DFT results

Y₂Rh₃PtGa₄ [P4̄m2, no. 115] by DFT (r2SCAN) → Bader partial charge averaged over Y sites 1.83 e, Bader partial charge averaged over Rh sites -1.14 e, Bader partial charge averaged over Pt sites -1.21 e, Bader partial charge averaged over Ga sites 0.24 e
TaMn2Fe5 [I4/mmm] by DFT (r2SCAN) → abs(C_Q) for Mn 14.4 MHz, max. NQR freq. (Mn) 4.33 MHz
PbTc₂O₃F₆ [P3̄m1, no. 164] by hybrid DFT (HSE06) → calculated band gap 0.00 eV
ordered CaPd₂As₁.₅P₀.₅ [P4̄m2, no. 115] by DFT (r2SCAN) → calculated band gap 0.00 eV
RbBeTiS3 [Cmcm] by hybrid DFT (HSE06) → size of the largest magnetic moment inside any titanium atomic sphere 0.82 μB
YPt2GeSi [P4/nmm] by DFT (r2SCAN) → imaginary part of the dielectric constant due to interband transitions at 3 eV 9.5, imaginary part of the dielectric constant due to interband transitions at 5 eV 8.5
Cs₂ZnNiF₆ [R3̄m, no. 166] by r2SCAN+U → energy separation to the next valence band of the same spin 0.02 eV
Rb₃K₃HgBr₈ [R3̄m, no. 166] by r2SCAN+rVV10 → Br 4p orbital occupancy per atom 5.7, occupied Br 4p band centre relative to the VBM -0.92 eV